tetragonal scandium indium aluminum nitride (ScInAl₂N₄) (P4̄m2), +1.2% isotropic strain within the (100) plane by PET-MAD-S 1.6 (machine-learned potential) → volume 12.8 Å^3/atom
trigonal HfPt₃S₆Se₂ (P3m1) by r2SCAN+D3(BJ) → volume 20.3 Å^3/atom
SrSiTeO6 (P-6c2) by r2SCAN+D3(BJ)-ATM → hole effective mass mh* harmonically averaged over directions 2.368 m_0
tetragonal La₂O₂Se (lanthanum oxyselenide) (I4/mmm) by DD-RSH-CAM → calculated Eg (direct) 3.954 eV